When the etch step SF6(g) → 3 F (each on 1 Ru) + SF3 (near the surface, with no covalent bond to it), where the SF3 is held as a cation (SF6 breaking its S-F bond) on bare ruthenium (0001) facet (1.01 nm² cell) is calculated with r2SCAN+rVV10, the net Bader charge on the reacting Ru atom at the saddle point is 0.05 e, the net Bader charge on the reacting S atom at the saddle point is 3.48 e and the net Bader charge on the reacting F atom at the saddle point is -0.62 e.